First-principles data

formula; space group; system; theory; remark; result
Os2Al3; I4/mmm; free-standing 1.42 nm thick (001) film, 10 atomic layers, both faces Al-terminated and cut 1.26 Å above the next Os layer, 300 K, current along [010]; RPBE on rescaled r2SCAN geometries; not checked against measurements; "ballistic conductance per width (Fermi level shifted by -0.2 eV) 12.3 G₀/nm; ballistic conductance per width (Fermi level shifted by -0.1 eV) 10.3 G₀/nm; ballistic conductance per width (Fermi level shifted by +0.1 eV) 8.43 G₀/nm; ballistic conductance per width (Fermi level shifted by +0.2 eV) 7.89 G₀/nm"
free-standing (011) slab of polar orthorhombic (Pca21) ZrO2 with 8 cation layers; -; polar direction c, 3 O → 2 N exchanges at a density of 1 per 38 Å² on each side; r2SCAN+rVV10; "not checked against measurements; the bare film is only metastable"; change in ionisation energy from the bare film (from the bulk band edge, mean of both faces) 0.46 eV